## amorphous In-Ga-Zn oxide (In:Ga:Zn = 3:2:1), 36 In atoms, defect-free, quenched sample 7
r2SCAN results
remark: not checked against measurements; a learned potential made the glass
mean initial-state In 1s binding-energy shift (of the 13 bonded to 5 O, relative to the mean of all): 0.17 eV
mean initial-state In 1s binding-energy shift (of the 22 bonded to 6 O, relative to the mean of all): -0.11 eV

## amorphous oxide of In and Zn in the atomic ratio 1:2, 24 In atoms, melt-quench model no. 5, without defects
r2SCAN results
remark: not checked against measurements; a learned potential made the glass
mean initial-state In 1s binding-energy shift (of the 3 bonded to 4 O, relative to the mean of all): 0.45 eV
mean initial-state In 1s binding-energy shift (of the 7 bonded to 5 O, relative to the mean of all): 0.15 eV
mean initial-state In 1s binding-energy shift (of the 14 bonded to 6 O, relative to the mean of all): -0.17 eV